Relaxed structures from a DFT study of SiH3SiHSiH3 adsorbed on Ni/Si-terminated NiSi(111) precovered with 1.7 CH2CHCH2 per nm²

They can include metastable forms and reference structures, such as a clean host or a free molecule. Learned potentials proposed many of the starting structures, and made any amorphous part.

A slab (C6H17Ni42Si51), relaxed in rev-vdW-DF2 with the first 51 atoms held:
116
Lattice="12.2077 0 0 -3.6401 9.4845 0 0 0 27.5" pbc="T T F"
Si 10.925 0.632 6
Si 5.643 3.794 6
Si 0.36 6.955 6
Ni 10.224 2.833 6.214
Ni 4.942 5.995 6.214
Ni -0.341 9.156 6.214
Si 5.426 0.475 6.349
Si 0.144 3.637 6.349
Si 7.069 6.798 6.349
Si 1.746 1.488 6.425
Si 8.671 4.65 6.425
Si 3.389 7.811 6.425
Ni 3.874 2.291 6.56
Ni -1.409 5.453 6.56
Ni 5.516 8.614 6.56
Si 8.455 1.331 6.774
Si 3.172 4.492 6.774
Si -2.11 7.654 6.774
Ni 6.365 2.25 7.511
Ni 1.083 5.412 7.511
Ni 8.008 8.573 7.511
Ni -0.119 1.743 7.78
Ni 6.806 4.905 7.78
Ni 1.523 8.066 7.78
Si 9.998 2.662 8.517
Si 4.716 5.824 8.517
Si -0.567 8.985 8.517
Ni 2.372 1.702 8.731
Ni 9.297 4.863 8.731
Ni 4.015 8.025 8.731
Si 6.102 0.357 8.942
Si 4.499 2.505 8.866
Si 0.82 3.518 8.942
Si -0.783 5.667 8.866
Si 7.745 6.68 8.942
Si 6.142 8.828 8.866
Ni 8.229 1.16 9.077
Ni 2.947 4.321 9.077
Ni -2.336 7.483 9.077
Si 0.603 0.2 9.291
Si 7.528 3.361 9.291
Si 2.246 6.522 9.291
Ni 10.721 1.119 10.028
Ni 5.438 4.28 10.028
Ni 0.156 7.441 10.028
Ni 4.236 0.612 10.296
Ni -1.046 3.773 10.296
Ni 5.879 6.934 10.296
Si 2.147 1.531 11.033
Si 9.072 4.692 11.033
Si 3.789 7.854 11.033
Ni 6.707 0.562 11.25
Ni 1.441 3.745 11.236
Ni 8.369 6.909 11.261
Si 8.844 1.339 11.427
Si 3.577 4.517 11.419
Si -1.696 7.685 11.402
Si 6.812 8.71 11.434
Si 5.186 2.384 11.453
Si -0.088 5.54 11.472
Ni 0.398 0.013 11.588
Ni 7.34 3.181 11.581
Ni 2.046 6.338 11.581
Si -0.27 2.238 11.727
Si 6.633 5.403 11.713
Si 1.302 8.556 11.845
Ni 9.775 3.085 12.582
Ni 4.439 6.272 12.596
Ni -0.789 9.474 12.592
Ni 3.289 2.663 12.82
Ni -1.99 5.732 12.822
Ni 4.927 8.922 12.825
Si 6.55 0.294 13.615
Si 1.267 3.473 13.647
Si 8.162 6.534 13.647
Ni 7.401 8.75 13.642
Ni 5.879 2.544 13.662
Ni 0.506 5.699 13.7
Ni 6.388 5.057 13.841
Ni -0.422 1.812 13.858
Si -1.087 7.503 13.921
Si 9.631 1.089 14.034
Si 7.999 3.558 14.028
Si 2.629 6.722 14.018
Si -2.701 9.483 13.971
Si 4.315 4.257 14.107
Ni 1.041 8.327 14.112
Si 4.154 1.145 14.225
Si -1.106 4.071 14.24
Si 5.732 7.265 14.259
C 9.039 1.683 15.775
C 8.86 3.208 15.759
C 3.666 4.856 15.822
C 3.489 6.381 15.766
H 1.072 8.17 15.802
C 10.181 3.977 15.926
C 4.804 7.16 15.941
H 8.09 1.186 16.025
H 2.711 4.362 16.062
H 9.987 5.02 16.229
Si 4.063 0.08 16.283
H 4.596 8.197 16.254
H 9.794 1.369 16.52
H 8.142 3.524 16.539
H 2.759 6.715 16.528
H 4.408 4.56 16.588
H 10.812 3.514 16.705
H 5.437 6.7 16.721
H -2.024 7.563 16.927
H 0.997 0.408 17.281
Si -1.541 8.893 17.41
H 6.097 2.275 17.457
H 6.885 0.01 17.839
Si 5.671 0.884 17.805
H -1.196 8.768 18.864
H 5.074 0.906 19.177

A slab (C6H17Ni42Si51), relaxed in rev-vdW-DF2 with the first 51 atoms held:
116
Lattice="12.2077 0 0 -3.6401 9.4845 0 0 0 27.5" pbc="T T F"
Si 10.925 0.632 6
Si 5.643 3.794 6
Si 0.36 6.955 6
Ni 10.224 2.833 6.214
Ni 4.942 5.995 6.214
Ni -0.341 9.156 6.214
Si 5.426 0.475 6.349
Si 0.144 3.637 6.349
Si 7.069 6.798 6.349
Si 1.746 1.488 6.425
Si 8.671 4.65 6.425
Si 3.389 7.811 6.425
Ni 3.874 2.291 6.56
Ni -1.409 5.453 6.56
Ni 5.516 8.614 6.56
Si 8.455 1.331 6.774
Si 3.172 4.492 6.774
Si -2.11 7.654 6.774
Ni 6.365 2.25 7.511
Ni 1.083 5.412 7.511
Ni 8.008 8.573 7.511
Ni -0.119 1.743 7.78
Ni 6.806 4.905 7.78
Ni 1.523 8.066 7.78
Si 9.998 2.662 8.517
Si 4.716 5.824 8.517
Si -0.567 8.985 8.517
Ni 2.372 1.702 8.731
Ni 9.297 4.863 8.731
Ni 4.015 8.025 8.731
Si 6.102 0.357 8.942
Si 4.499 2.505 8.866
Si 0.82 3.518 8.942
Si -0.783 5.667 8.866
Si 7.745 6.68 8.942
Si 6.142 8.828 8.866
Ni 8.229 1.16 9.077
Ni 2.947 4.321 9.077
Ni -2.336 7.483 9.077
Si 0.603 0.2 9.291
Si 7.528 3.361 9.291
Si 2.246 6.522 9.291
Ni 10.721 1.119 10.028
Ni 5.438 4.28 10.028
Ni 0.156 7.441 10.028
Ni 4.236 0.612 10.296
Ni -1.046 3.773 10.296
Ni 5.879 6.934 10.296
Si 2.147 1.531 11.033
Si 9.072 4.692 11.033
Si 3.789 7.854 11.033
Ni 6.724 0.58 11.233
Ni 1.442 3.745 11.268
Ni 8.35 6.897 11.271
Si 8.853 1.339 11.43
Si 3.591 4.506 11.424
Si -0.111 5.547 11.434
Si -1.718 7.653 11.436
Si 5.2 2.375 11.489
Si 6.831 8.704 11.459
Ni 0.418 0.015 11.579
Ni 7.329 3.183 11.598
Ni 2.043 6.331 11.583
Si -0.292 2.235 11.714
Si 1.375 8.557 11.728
Si 6.602 5.394 11.757
Ni 9.732 3.093 12.591
Ni 4.487 6.299 12.573
Ni -0.785 9.401 12.578
Ni 3.296 2.571 12.827
Ni -1.997 5.748 12.829
Ni 4.957 8.941 12.83
Si 6.571 0.294 13.648
Ni 0.487 5.574 13.636
Ni 5.803 2.527 13.716
Si 1.243 3.355 13.653
Si 8.169 6.55 13.658
Ni 7.516 8.821 13.66
Ni -0.534 1.874 13.841
Ni 6.345 5.084 13.911
Ni 1.234 8.121 13.858
Si 1.068 0.364 14.031
Si 7.942 3.552 14.039
Si 4.221 4.335 13.978
Si 2.598 6.306 13.97
Si -0.922 7.397 14.032
Si 9.6 1.06 14.11
Si 4.191 0.904 14.234
Si -1.181 4.089 14.258
Si 5.809 7.332 14.27
C 1.951 0.03 15.755
C 8.971 1.682 15.829
C 8.797 3.208 15.776
C -1.502 7.99 15.775
C 3.268 0.806 15.918
C 10.112 3.986 15.947
H -2.446 7.488 16.038
H 8.019 1.191 16.081
H 3.07 1.849 16.216
H 9.904 5.024 16.261
H 1.235 0.344 16.536
H 8.067 3.54 16.537
H -0.739 7.684 16.515
H 9.718 1.388 16.59
Si 5.224 7.246 16.561
H 3.9 0.348 16.699
H 10.749 3.526 16.724
H 3.404 4.543 16.895
H 4.148 8.248 16.887
H 5.751 4.216 17.429
H 7.716 9.134 17.372
Si 4.61 5.18 17.512
H 8.179 6.763 17.57
Si 7.139 7.818 17.791
H 4.313 5.422 18.962
H 6.856 7.877 19.259

A slab (C6H17Ni42Si51), relaxed in rev-vdW-DF2 with the first 51 atoms held:
116
Lattice="12.2077 0 0 -3.6401 9.4845 0 0 0 27.5" pbc="T T F"
Si 10.925 0.632 6
Si 5.643 3.794 6
Si 0.36 6.955 6
Ni 10.224 2.833 6.214
Ni 4.942 5.995 6.214
Ni -0.341 9.156 6.214
Si 5.426 0.475 6.349
Si 0.144 3.637 6.349
Si 7.069 6.798 6.349
Si 1.746 1.488 6.425
Si 8.671 4.65 6.425
Si 3.389 7.811 6.425
Ni 3.874 2.291 6.56
Ni -1.409 5.453 6.56
Ni 5.516 8.614 6.56
Si 8.455 1.331 6.774
Si 3.172 4.492 6.774
Si -2.11 7.654 6.774
Ni 6.365 2.25 7.511
Ni 1.083 5.412 7.511
Ni 8.008 8.573 7.511
Ni -0.119 1.743 7.78
Ni 6.806 4.905 7.78
Ni 1.523 8.066 7.78
Si 9.998 2.662 8.517
Si 4.716 5.824 8.517
Si -0.567 8.985 8.517
Ni 2.372 1.702 8.731
Ni 9.297 4.863 8.731
Ni 4.015 8.025 8.731
Si 6.102 0.357 8.942
Si 4.499 2.505 8.866
Si 0.82 3.518 8.942
Si -0.783 5.667 8.866
Si 7.745 6.68 8.942
Si 6.142 8.828 8.866
Ni 8.229 1.16 9.077
Ni 2.947 4.321 9.077
Ni -2.336 7.483 9.077
Si 0.603 0.2 9.291
Si 7.528 3.361 9.291
Si 2.246 6.522 9.291
Ni 10.721 1.119 10.028
Ni 5.438 4.28 10.028
Ni 0.156 7.441 10.028
Ni 4.236 0.612 10.296
Ni -1.046 3.773 10.296
Ni 5.879 6.934 10.296
Si 2.147 1.531 11.033
Si 9.072 4.692 11.033
Si 3.789 7.854 11.033
Ni 1.437 3.748 11.231
Ni 6.7 0.567 11.266
Ni 8.375 6.912 11.262
Si 8.844 1.335 11.43
Si 5.188 2.383 11.444
Si 3.571 4.516 11.407
Si -1.686 7.694 11.425
Si 6.814 8.71 11.436
Si -0.091 5.542 11.466
Ni 0.401 0.015 11.594
Ni 7.343 3.18 11.578
Ni 2.043 6.337 11.578
Si -0.271 2.236 11.729
Si 6.64 5.403 11.708
Si 1.302 8.552 11.832
Ni 9.775 3.082 12.582
Ni 4.449 6.263 12.579
Ni -0.788 9.483 12.634
Ni 3.295 2.653 12.787
Ni -1.988 5.732 12.821
Ni 4.923 8.921 12.825
Si 6.531 0.28 13.631
Ni 5.881 2.531 13.643
Si 1.27 3.456 13.636
Si 8.166 6.537 13.644
Ni 7.398 8.752 13.645
Ni 0.508 5.681 13.689
Ni 6.393 5.058 13.834
Ni -0.428 1.806 13.861
Si -1.079 7.498 13.947
Si 9.622 1.085 14.045
Si 7.996 3.554 14.021
Si 2.635 6.693 13.986
Si -2.705 9.479 13.995
Si 4.324 4.238 14.078
Ni 1.061 8.315 14.075
Si -1.108 4.067 14.243
Si 5.732 7.265 14.249
Si 4.121 1.165 14.28
C 3.495 6.357 15.738
C 9.018 1.682 15.784
C 8.843 3.21 15.757
C 3.688 4.837 15.796
H 1.332 8.073 15.785
C 10.163 3.981 15.924
C 4.795 7.154 15.926
H 8.064 1.19 16.036
H 2.736 4.345 16.044
H 9.965 5.027 16.214
H 4.57 8.191 16.231
H 9.771 1.372 16.532
H 8.123 3.533 16.531
H 2.761 6.671 16.501
Si 3.594 1.249 16.588
H 4.435 4.552 16.559
H 10.789 3.527 16.712
H 5.426 6.705 16.713
H 0.945 3.057 16.897
Si 0.509 8.507 17.026
H 0.492 0.688 17.204
H -0.622 7.54 17.162
H 4.601 2.095 17.317
Si 1.478 1.779 17.462
H 1.476 8.283 18.152
H 1.617 1.956 18.945

A slab (C6H17Ni42Si51), relaxed in rev-vdW-DF2 with the first 51 atoms held:
116
Lattice="12.2077 0 0 -3.6401 9.4845 0 0 0 27.5" pbc="T T F"
Si 10.925 0.632 6
Si 5.643 3.794 6
Si 0.36 6.955 6
Ni 10.224 2.833 6.214
Ni 4.942 5.995 6.214
Ni -0.341 9.156 6.214
Si 5.426 0.475 6.349
Si 0.144 3.637 6.349
Si 7.069 6.798 6.349
Si 1.746 1.488 6.425
Si 8.671 4.65 6.425
Si 3.389 7.811 6.425
Ni 3.874 2.291 6.56
Ni -1.409 5.453 6.56
Ni 5.516 8.614 6.56
Si 8.455 1.331 6.774
Si 3.172 4.492 6.774
Si -2.11 7.654 6.774
Ni 6.365 2.25 7.511
Ni 1.083 5.412 7.511
Ni 8.008 8.573 7.511
Ni -0.119 1.743 7.78
Ni 6.806 4.905 7.78
Ni 1.523 8.066 7.78
Si 9.998 2.662 8.517
Si 4.716 5.824 8.517
Si -0.567 8.985 8.517
Ni 2.372 1.702 8.731
Ni 9.297 4.863 8.731
Ni 4.015 8.025 8.731
Si 6.102 0.357 8.942
Si 4.499 2.505 8.866
Si 0.82 3.518 8.942
Si -0.783 5.667 8.866
Si 7.745 6.68 8.942
Si 6.142 8.828 8.866
Ni 8.229 1.16 9.077
Ni 2.947 4.321 9.077
Ni -2.336 7.483 9.077
Si 0.603 0.2 9.291
Si 7.528 3.361 9.291
Si 2.246 6.522 9.291
Ni 10.721 1.119 10.028
Ni 5.438 4.28 10.028
Ni 0.156 7.441 10.028
Ni 4.236 0.612 10.296
Ni -1.046 3.773 10.296
Ni 5.879 6.934 10.296
Si 2.147 1.531 11.033
Si 9.072 4.692 11.033
Si 3.789 7.854 11.033
Ni 6.724 0.579 11.232
Ni 1.444 3.745 11.267
Ni 8.35 6.898 11.27
Si 8.852 1.34 11.429
Si 3.594 4.506 11.427
Si -0.11 5.548 11.431
Si -1.718 7.652 11.436
Si 5.201 2.375 11.492
Si 6.828 8.705 11.456
Ni 0.418 0.015 11.578
Ni 7.329 3.182 11.598
Ni 2.045 6.33 11.583
Si -0.29 2.235 11.711
Si 1.373 8.557 11.728
Si 6.601 5.394 11.76
Ni 9.734 3.094 12.589
Ni 4.489 6.301 12.579
Ni -0.789 9.4 12.581
Ni 3.298 2.572 12.829
Ni -1.996 5.748 12.825
Ni 4.952 8.942 12.831
Si 6.564 0.297 13.642
Ni 0.489 5.578 13.633
Ni 5.801 2.527 13.724
Si 1.246 3.36 13.652
Si 8.17 6.551 13.654
Ni 7.513 8.818 13.655
Ni -0.529 1.875 13.836
Ni 6.346 5.088 13.918
Ni 1.226 8.119 13.858
Si 1.062 0.355 14.03
Si 7.944 3.551 14.043
Si 4.22 4.336 13.986
Si 2.599 6.308 13.97
Si -0.929 7.392 14.041
Si 9.607 1.062 14.097
Si 4.182 0.903 14.24
Si -1.173 4.091 14.249
Si 5.8 7.342 14.275
C 1.933 0.023 15.759
C 8.999 1.682 15.821
C 8.821 3.206 15.772
C -1.524 7.981 15.785
C 3.251 0.798 15.922
C 10.131 3.989 15.941
H -2.474 7.484 16.04
H 8.047 1.197 16.079
H 3.052 1.842 16.221
H 9.921 5.026 16.254
H 1.216 0.342 16.537
H 8.095 3.53 16.538
H -0.765 7.675 16.529
H 9.751 1.384 16.576
Si 5.235 7.208 16.578
H 2.774 9.381 16.626
H 3.883 0.343 16.704
H 10.771 3.531 16.716
H 3.917 4.314 17.017
H 2.097 7.133 17.209
H 6.327 7.92 17.335
Si 3.2 8.136 17.338
H 6.318 4.224 17.367
Si 5.097 5.066 17.55
H 3.356 8.471 18.791
H 4.887 5.258 19.023
